Calculated properties

With r2SCAN, we obtain for the neutral Li interstitial in orthorhombic ytterbium chromite (YbCrO$_3$) in Pnma, orthorhombic (periodic cell with 40 atoms) (remark: 4f levels left out; 4f moments left out) a computed largest gap near E$_F$ of 2.066 eV and a computed HOMO-LUMO energy gap ΔE$_{HL}$ of 0.000 eV.
Calculations on the monoclinic YSc$_2$Hf$_3$N$_6$(010) surface in C2/m, monoclinic (14.4 Å thick layer) with r2SCAN yield a work function φ of 2.6 eV.
Calculations on N at the S position (5-fold site) in orthorhombic Mn$_2$SnS$_4$ in Cmmm, orthorhombic (1 in every 16 substituted) with PBEsol+DMFT yield a maximum dynamically screened moment of a d shell in the paramagnetic state of 4.724 Bohr magnetons and a largest instantaneous d-electron local moment of 4.755 Bohr magnetons.
Calculations on the neutral Ga vacancy (site 2 of 5) in monoclinic Ga$_5$AlAs$_3$Sb$_3$ in Pm, monoclinic (24-atom supercell, elemental reference states) with PBEsol (remark: doubtful) yield an E$_{form}$ of 2.1 eV.
Calculations on a (100) thin film of YHfSb (ca. 8 Å thick, in the ordered crystal's own setting) with LDA yield a computed band-gap energy of 0.0 eV.
Calculations on Mo at the Sc position in 2H-ScCuO$_2$ in P6$_3$/mmc, hexagonal (1 in every 8 substituted) with r2SCAN yield a lattice parameter a of 3.213 Å, a c of 11.38 Å, an average distance from the dopant site to its 6 nearest neighbors of 2.133 Å and a per-atom volume change ΔV/V$_0$ of 0.043 %.
Calculations on the tetragonal SrMg$_2$SnSi(100) surface in I4mm, tetragonal (4.6 Å thick layer) with r²SCAN+D3(BJ)-ATM+SOC yield a work function φ of 3.1 eV.
Calculations on the (001) surface of Pt4Cu5Ge in P-1 (11.5 Å film) with r2SCAN yield an average nearest-neighbor distance of 2.478 Å, a vertical distance between the film's topmost and bottommost nuclei of 10.21 Å and a separation of the closest pair of atoms of 2.380 Å.
With optB88-vdW, we obtain for a neutral O vacancy in Ti3PtO in I4/mcm (40-atom cell) a density of states within about 0.4 eV of the Fermi energy of 1.037 states/eV per atom.
With N12, we obtain for Cu at the Zn position in hexagonal ordered Mg$_{2.5}$Zn$_{0.5}$Ga in P6$_3$/mmc, hexagonal (1 in every 6 substituted) a density of states within about 0.4 eV of the Fermi energy of 0.290 states/eV per atom.
With PET-OMat-S (machine-learned potential), we obtain for Se substituting for As (4-fold site) in Ca2AgCu4As3 in C222 (1 in 9) an energy of substitution of -0.1 eV.
Calculations on the monoclinic ordered In$_{0.4}$Al$_{0.6}$P(100) surface in C2, monoclinic (17.8 Å thick layer) with HSEsol yield an ionization energy of 5.2 eV.
Calculations on a nanosheet of γ-indium monoselenide in R3m, rhombohedral (2-layer) with r²SCAN+D3(BJ) yield a cleaving energy of 0.3 J/m^2.
With PBEsol, we obtain for a (110) thin film of SrZrPt$_2$ (approximately 10 Å thick, indexed in the ordered unit cell, with Ba on the outermost Sr sites) an average nearest-neighbor distance of 2.807 Å, a thickness excluding van der Waals radii of 8.366 Å and a distance from a substituent to the closest unsubstituted atom of the slab of 3.381 Å.
With PBEsol+DMFT, we obtain for Ga at the In position in hexagonal Y$_6$FeIn$_2$ in P-62m, hexagonal (1 in every 6 substituted) a maximum dynamically screened moment of a d shell in the paramagnetic state of 0.535 Bohr magnetons and a largest instantaneous d-electron local moment of 1.953 Bohr magnetons.
With r2SCAN, we obtain for the (10-10) face of trigonal potassium chromium disulfide (KCrS$_2$) in P-3m1, trigonal (12.4 Å thick layer) an electron affinity of 3.1 eV.
With r²SCAN+SOC, we obtain for tetragonal Sr$_2$CaBN$_3$ in P4/mmm, tetragonal a computed min. direct gap of 1.267 eV.
Calculations on the neutral Se vacancy in triclinic IrGeSe in P-1, triclinic (36-atom supercell, elemental reference states) with PBEsol yield an E$_{form}$ of 3.7 eV.
Calculations on Al at the Sn position in a sheet of SnPtSe$_4$ (doped with 16.7% aluminum) with r2SCAN yield a thickness excluding van der Waals radii of 3.025 Å, an average distance from the dopant site to its 6 nearest neighbors of 2.572 Å and an areal strain based on area per atom of -1.641 %.
With PBEsol+D3, we obtain for Au at the Hg position in wurtz-stannite Cu$_2$HgSiS$_4$ (1 in every 4 substituted) an energy of substitution of 0.8 eV.
With r2SCAN, we obtain for cubic Sc$_2$RuNi in Fm-3m, cubic a density of states within about 0.2 eV of the Fermi energy of 0.405 states/eV per atom and an average Fermi velocity of 4.548 10⁵ m/s.
With OFR2, we obtain for the neutral Sr vacancy in tetragonal SrCa$_2$Au in P4/mmm, tetragonal (periodic cell with 32 atoms) a density of states within about 0.4 eV of the Fermi energy of 0.923 states/eV per atom.
Calculations on the neutral Ti vacancy (13-fold site) in tetragonal Ti$_3$IrCo$_2$ in P4/mmm, tetragonal (24-atom supercell, elemental reference states) with PBEsol (remark: doubtful: a label or description may not fit the structure that was computed) yield an E$_{form}$ of 2.5 eV.
With PET-OMAD-S (machine-learned potential), we obtain for P substituting for Sn (6-fold site) in AgIn3Sn2S8 in R3m (1 in 4) an energy of substitution of 1.1 eV.
Calculations on the tetragonal Ti$_2$VSn(110) surface in P4/mmm, tetragonal (9.3 Å thick layer) with HSE06 yield a work function φ of 4.6 eV.
Calculations on As at the Sb position in monoclinic ordered In$_{0.75}$Al$_{0.25}$P$_{0.75}$Sb$_{0.25}$ in Cm, monoclinic (1 in every 4 substituted) with r2SCAN yield a lattice parameter a of 15.47 Å, a cell length b of 4.202 Å, a c of 7.247 Å, an average distance from the dopant site to its 4 nearest neighbors of 2.569 Å and a per-atom volume change ΔV/V$_0$ of -1.493 %.
Calculations on YAlO3 in Pnma with HSE12 yield a computed largest gap near E$_F$ of 7.973 eV and a computed HOMO-LUMO energy gap ΔE$_{HL}$ of 7.973 eV.
With HSE06, we obtain for Ag at the Fe position in L12 FePd$_3$ (1 in every 8 substituted) (remark: doubtful) a total spin magnetic moment of the cell of 33.17 Bohr magnetons.
Calculations on the rhombohedral Mg$_8$ScPt$_6$(10-11) surface in R-3, rhombohedral (12.3 Å thick layer) with r2SCAN yield a surface energy γ of 1.3 J/m^2.
Calculations on RuRhPt2Al4 in P4mm with mBEEF yield a density of states within about 0.2 eV of the Fermi energy of 0.256 states/eV per atom.
With AM05, we obtain for Cu2ZnZrSe4 in I-42m a volume of 23 A^3/atom.
Calculations on the tetragonal YFe$_4$As$_2$(100) surface in P4$_2$/mnm, tetragonal (7.1 Å thick layer) with r2SCAN yield a density of states within about 0.2 eV of the Fermi energy of 0.541 states/eV per atom, a spin polarization ratio near the Fermi energy of -28.54 % and a largest on-site spin moment of 3.061 Bohr magnetons.